Calculated properties

PET-OMat-S (machine-learned potential) gives Ga2NAs (P-4m2, no. 115) (+1.5% shear strain between [110] and [001]) (remark: without LO-TO splitting) a top optical phonon of 483 cm⁻¹. hybrid DFT (HSE06) gives Hf4BN3 (Pm-3m, no. 221) a computed band gap of 0.00 eV. DFT (PBEsol) predicts that ordered AgBr0.75Cl0.25 (Amm2, no. 38) (remark: doubtful) has a mean electronic relative permittivity of 4.477 and a long-wavelength refractive index (mean over directions) of 2.116. DFT (r2SCAN) gives MgCo2In (Fm-3m) a density of 7.665 g/cm³, a mean distance to the nearest neighbour of 2.625 Å, a lattice constant a of 6.061 Å and a mean distance from the Mg site to its 8 nearest neighbours of 2.625 Å. HSE06+D3 predicts that LaFClI (R3m, no. 160) (+1.5% biaxial strain in the (0001) plane) has a strain normal to the (0001) plane of -0.967 %. DFT (r2SCAN) predicts that CsLaS2O8 (P-3m1) (remark: without LO-TO splitting) has a top optical phonon of 1280 cm⁻¹. DFT (r2SCAN) predicts that MgIn2 (Cmmm, no. 65) has a volume of 23.8 Å³ per atom. DFT (PBEsol) predicts that HfTiNS (P-3m1, no. 164) has an energy of formation of -1.71 eV per atom. DFT (PBEsol) gives Y5ScN6 (C2/m, no. 12) (remark: doubtful: the gap is so narrow that the bands may be crossed or inverted) a computed band gap of 0.04 eV. hybrid DFT (HSE06) gives CsLaS2 (R3m, no. 160) a computed band gap of 3.43 eV. DFT (PBEsol) gives In3Al2P3As2 (Imm2, no. 44) (remark: without LO-TO splitting) a top optical phonon of 407 cm⁻¹. hybrid DFT (HSE06) predicts that CsRb2I3 (P-3m1, no. 164) has a lowest optical phonon at the zone centre (negative if imaginary) of 33.35 cm⁻¹. hybrid DFT (HSE06) gives Cd3Zn4Se7 (R3m) (-2% biaxial strain in the (0001) plane) a lowest optical phonon at the zone centre (negative if imaginary) of 21.93 cm⁻¹. DFT (PBEsol) predicts that ordered Mg0.75Zn0.25Se (P-43m, no. 215) has a computed band gap of 2.08 eV. DFT (PBEsol) predicts that ordered Mg0.75Zn0.25O (P-6m2, no. 187) (+2% uniaxial strain along [11-20]) has a volume of 11.2 Å³ per atom. DFT-LDA gives SnSe2 (R-3m, no. 166) (remark: doubtful: it relaxed to a cell whose proportions differ from the given one's by over 8%) an energy of formation of -0.35 eV per atom. In experiments on SnSe2 (P-3m1), the formation enthalpy is -125 kJ/mol (298 K). DFT (PBEsol) predicts that Al2PAs (R-3m) has a density of states within about 0.2 eV of the Fermi level of 0.315 states/eV per atom, a shear modulus (Hill average) of 50.52 GPa, a Young's modulus (Hill average) of 129.3 GPa, an elastic constant C11 of 163.4 GPa, an elastic constant C12 of 61.63 GPa and an elastic constant C13 of 71.14 GPa. DFT (PBEsol) predicts that Au3Ag2 (C2/m, no. 12) has a bulk modulus of 151 GPa. DFT-LDA predicts that Bi2O2Se (I4/mmm, no. 139) has a computed band gap of 0.49 eV. DFT (r2SCAN) predicts that Al2Si2O7 (C2/m, no. 12) has a volume of 9.8 Å³ per atom. revTPSS gives Ga2SnTe (I-42d, no. 122) a volume of 29.9 Å³ per atom. DFT (r2SCAN) predicts that PdAlSn (F-43m, no. 216) (remark: without LO-TO splitting) has a top optical phonon of 209 cm⁻¹. hybrid DFT (HSE06) predicts that SrPtO3 (Imma, no. 74) (-2% biaxial strain in the (100) plane) has a computed band gap of 1.33 eV. DFT (PBEsol) gives Mg2HgZnSe4 (P3m1, no. 156) a mean electron mass of 0.09 electron masses. DFT (PBEsol) gives Lu2PtAl3 (R-3m) (on the lattice of La2PtAl3) a resistivity at 300 K of 38.6 μΩ cm. M08-HX gives LaBN2 (R-3m, no. 166) (-2.25% biaxial strain in the (10-10) plane, other dimensions held) a computed band gap of 5.48 eV. SOGGA predicts that Sr2PN (Cm, no. 8) has an energy of formation of -0.60 eV per atom. hybrid DFT (HSE06) predicts that Nd2Ir3Pt (R-3m, no. 166) (remark: doubtful: it includes the strain energy of another functional's geometry) has an energy of mixing from NdPt2 and NdIr2 in the Fd-3m structure of -375.8 meV/atom. MACE-MPA-0 (machine-learned potential) gives Zr2Fe2Sn (Cmmm, no. 65) an energy of formation of -0.30 eV per atom. MACE-MPA-0 (machine-learned potential) gives NbSi3C4 (Cm) a lowest optical phonon at the zone centre (negative if imaginary) of 140.5 cm⁻¹. DFT (PBEsol) gives Li2Ba2ZrS5 (C2/m) (+1% biaxial strain in the (001) plane) an energy relative to the unstrained cell of 1.428 meV/atom and a mean in-plane stress, positive in tension of 1.001 GPa. PET-OMat-S (machine-learned potential) predicts that Hf2GeSb3 (P-4m2) has a bulk modulus of 92 GPa.